Calculated properties

compound & space group & functional & calculated energy band gap [eV] \\
\hline
TlBiO2 & C2/c, monoclinic & hybrid DFT (HSE06) & 1.76 \\